Calculated properties

We ran r2SCAN on LaMnIrGe2 [I-4m2] and found that its ΔE_f is -0.78 eV per atom.
When Sc2CrRh9 [P4/mmm] is calculated with r2SCAN, the ΔE_f is -0.47 eV per atom.
When Sr2Pt4GeAs3 [P-4m2] is calculated with r2SCAN, the ΔE_f is -0.83 eV per atom.
When La2Pd4Ge3As [P4mm] is calculated with r2SCAN, the ΔE_f is -0.93 eV per atom.
When NbGe2 [P6422] is calculated with r2SCAN, the ΔE_f is -0.33 eV per atom. In experiments on NbGe2 (P6422), the formation enthalpy is -87.1 kJ/mol, or -0.301 eV/atom (hexagonal, 298 K, derived from disproportionation temperature and thermodynamic data).
We ran r2SCAN on Au4Ge2Bi3 [P-1] and found that its ΔE_f is 0.07 eV per atom.
We ran r²SCAN+rVV10 on C9H10Br2N2O3 [P-1] and found that its ΔE_f is -0.29 eV per atom.
We ran r2SCAN on ScRh3B4 [P63/m] and found that its ΔE_f is -0.65 eV per atom.
We ran r2SCAN on ZrPt2Ag [I4/mmm] and found that its ΔE_f is -0.80 eV per atom.
We ran r²SCAN+U on RaCo2F6 [P-31m] and found that its ΔE_f is -2.92 eV per atom.
We ran r2SCAN on V5Mo4Rh [P4/mmm] and found that its ΔE_f is -0.18 eV per atom.
We ran r²SCAN+rVV10 on AgZnGaSe3 [Cm] and found that its ΔE_f is -0.60 eV per atom.
We ran r²SCAN+U on CuF2 [Pbca] and found that its ΔE_f is -1.86 eV per atom. Experimentally, CuF2 (P21/c) has a formation enthalpy of -542.7 kJ/mol (298 K).
We ran r2SCAN on Y5Ag2In4 [Pbam] and found that its ΔE_f is -0.54 eV per atom.
When NaTl-type NaIn is calculated with r2SCAN, the ΔE_f is -0.25 eV per atom.
When TiBO3 [C2/c] is calculated with r²SCAN+U, the ΔE_f is -2.96 eV per atom.
We ran r2SCAN on Li5UO6 [C2/m] and found that its ΔE_f is -2.45 eV per atom.
When Mg3Fe3O8 [R-3m] is calculated with r²SCAN+U, the ΔE_f is -2.18 eV per atom.
When Pb2BiI [R-3m] is calculated with r²SCAN+rVV10, the ΔE_f is -0.26 eV per atom.
When HgV2O6 [Pbca] is calculated with r2SCAN, the ΔE_f is -2.05 eV per atom.
We ran r2SCAN on La4Ir6O19 [I23] and found that its ΔE_f is -1.90 eV per atom.
When InUCl4 [C2/c] is calculated with r²SCAN+U, the ΔE_f is -1.80 eV per atom.
We ran r2SCAN on CoPt3 [C2/m] and found that its ΔE_f is -0.08 eV per atom.
We ran r2SCAN on Ca5CuGa4 [P4/mmm] and found that its ΔE_f is -0.38 eV per atom.
We ran r²SCAN+rVV10 on CsSrInBr6 [P312] and found that its ΔE_f is -1.68 eV per atom.
When Ca3AgZn3 [C2/m] is calculated with r2SCAN, the ΔE_f is -0.27 eV per atom.
We ran r²SCAN+rVV10 on GeH3SCl3 [Cm] and found that its ΔE_f is -0.59 eV per atom.
We ran r2SCAN on Sc2AgAuSn2 [Pm] and found that its ΔE_f is -0.66 eV per atom.
When RaFeO3 [R3m] is calculated with r²SCAN+U, the ΔE_f is -2.13 eV per atom.
We ran r2SCAN on ZrV2Fe9 [R-3m] and found that its ΔE_f is -0.03 eV per atom.
When Y4Te3Se4 [C2/m] is calculated with r²SCAN+rVV10, the ΔE_f is -1.83 eV per atom.
When Ca3Cu2In7 [R-3m] is calculated with r2SCAN, the ΔE_f is -0.34 eV per atom.